Calculated properties

Formula; Symmetry; Case; Functional; Remark; Energy of substitution [eV]
stannite Cu2ZnGeS4; I-42m; Cd substituting for Ge, 1 in 4; SevenNet-0 (machine-learned potential); -; 0.46
K2BaPtO4; I-4m2; Sb substituting for Pt, 1 in 4; PBEsol; -; -3.15
La6SiGe2Se3; P-1; P substituting for Ge, 1 in 6; r2SCAN; -; -2.08
silver indium tin sulfide AgIn3Sn2S8; R3m, No. 160; point defect Bi_Sn (6-fold site), 1 in every 4 substituted; HSE06; doubtful: it includes the strain energy of another functional's geometry; -0.19
lithium monophosphide; P21/c, No. 14; point defect Te_P (4-fold site), 1 in every 32 substituted; SevenNet-l3i5 (machine-learned potential); -; 0.20
Zr2Pd9Cu; P4/mmm; Hf substituting for Zr, 1 in 4; vdW-DF2; doubtful: it includes the strain energy of another functional's geometry; -0.09
germanium disulfide; I-42d, No. 122; point defect Ir_Ge, 1 in every 10 substituted; LDA; doubtful: it includes the strain energy of another functional's geometry; 2.29
B11 CuTi; -; point defect Mn_Ti, 1 in every 16 substituted; PET-OMat-S (machine-learned potential); -; 0.71
gold nickel antimonide AuNiSb; F-43m, No. 216; point defect Ag_Au, 1 in every 8 substituted; r2SCAN; -; 0.13
CdHg2SeTe2; I-4m2, No. 119; point defect Al_Cd, 1 in every 5 substituted; HSE06; doubtful; 0.55
S3SeTaW; -; point defect N_S (site 1 of 3) in a sheet, 1 in every 18 substituted; r2SCAN+SOC; doubtful: it includes the strain energy of another functional's geometry; 1.62
PbCdS2; P1; Zn substituting for Cd (site 3 of 3), 1 in 6; HSE06; doubtful: it includes the strain energy of another functional's geometry; 0.22
1T-niobium ditelluride; P-3m1, No. 164; point defect Ti_Nb, 1 in every 9 substituted; HSE06+D3(BJ); doubtful: it includes the strain energy of another functional's geometry; -1.19
intermetallic NbRhNi4; F-43m, No. 216; point defect Ta_Nb, 1 in every 4 substituted; PBEsol; -; -0.19
LaFeSi2; Cmcm; Ge substituting for Si (5-fold site), 1 in 16; HSE06; doubtful: it includes the strain energy of another functional's geometry; 0.52
Ge3Si4Sn; Cmm2, No. 35; point defect Co_Si (next to 1 Ge, 2 Si and 1 Sn), 1 in every 16 substituted; BEEF-vdW; doubtful: it includes the strain energy of another functional's geometry; 1.26
intermetallic La2Pd3ZnSn4; C222, No. 21; point defect Al_Sn (site 1 of 3), 1 in every 12 substituted; PET-OMAD-S (machine-learned potential); -; -0.21
zirconium zinc antimonide Zr5ZnSb3; P63/mcm, No. 193; point defect Cd_Zn, 1 in every 4 substituted; PBEsol; -; 0.85
In2O5Si; P-1, No. 2; point defect Ga_In (site 4 of 4), 1 in every 8 substituted; PBEsol; -; -0.57
BaMoO3; R-3m; Ce substituting for Ba, 1 in 7; PBEsol; -; 0.88
A15 Nb3Al; Pm-3n; W substituting for Al, 1 in 8; PET-OMAD-S (machine-learned potential); -; 0.59
AsBeGeP; I212121, No. 24; point defect Bi_P, 1 in every 16 substituted; HSE06; doubtful: it includes the strain energy of another functional's geometry; 1.61
orthorhombic calcium metagermanate perovskite; -; point defect Sn_Ca, 1 in every 8 substituted; r2SCAN; -; 5.99
intermetallic Zr3Cr8Al; P3m1, No. 156; point defect Hf_Zr (next to 12 Cr and 4 Zr), 1 in every 9 substituted; PET-OMAD-S (machine-learned potential); -; -0.19
As8B2Ga3In3; Pm, No. 6; point defect Mg_In (site 1 of 3), 1 in every 6 substituted; LDA; doubtful: it includes the strain energy of another functional's geometry; -0.38
Cr3Ta2NbC6; P3m1; P substituting for C (site 5 of 6), 1 in 24; PBEsol; -; 0.13
RuIr3; P4/mmm; Au substituting for Ir (next to 8 Ir and 4 Ru), 1 in 24; PET-OMat-S (machine-learned potential); -; 1.33
yttrium iron arsenide YFe4As2; P42/mnm, No. 136; point defect Ge_As, 1 in every 8 substituted; r2SCAN+rVV10; -; 0.58
AlCu4GaScTi; P4/mmm, No. 123; point defect Ge_Al, 1 in every 4 substituted; GAM; doubtful: it includes the strain energy of another functional's geometry; 0.25
intermetallic MgZr2; C2/m, No. 12; point defect Na_Zr, 1 in every 24 substituted; BEEF-vdW; doubtful: it includes the strain energy of another functional's geometry; 1.42
manganese zinc tungsten oxide MnZn2WO6; R3, No. 146; point defect Ag_Mn, 1 in every 4 substituted; r2SCAN+rVV10; "not the ground state; doubtful: it includes the strain energy of another functional's geometry"; 4.00
Sr2AuIn3; Cm; Cd substituting for In (site 3 of 3), 1 in 12; PBEsol; -; 0.26